First-principles data

PtPd3Te8 in C2/m, Br_Te defect (site 2 of 3), 1/24 substitution
functional: r²SCAN
lattice parameter along the a axis: 10.62 Å
cell parameter along the b axis: 8.112 Å
c-axis lattice parameter: 8.784 Å
average bond length at the dopant site (3 nearest neighbors): 2.781 Å
change in average atomic volume: 0.425 %

VMoRu in P4/nmm, (100) surface, 6.0 Å film
functional: GGA-PBEsol
average DOS within approximately ±0.2 eV of the Fermi level: 0.943 states/eV per atom

Ti2Ru3Sb2 in R3m
functional: GGA-PBEsol
remark: without LO-TO splitting
highest optical phonon frequency at Γ: 265 cm-1

InAl2BAs4 in R3m, (11-20) slab, film thickness 5.9 Å
functional: LDA
EA: 4.63 eV

YNi3AlB in P6/mmm, V_Ni⁰ defect, 36 atoms per supercell, pure elements as reference
functional: MACE-MPA-0 (machine-learned potential)
defect formation energy: 2.13 eV

NbSn2S5Se in P1
functional: rVV10
average DOS within approximately ±0.4 eV of the Fermi level: 0.274 states/eV per atom

CaGa2Al in Pnma
functional: SevenNet-0 (machine-learned potential)
volume: 21.6 Å³ per atom

Sr3ScTa2O9 in P-3m1, K_Sr defect (site 2 of 2), 1/6 substitution
functional: r²SCAN+SOC
remark: doubtful: it includes the strain energy of another functional's geometry
ΔE_sub: 0.62 eV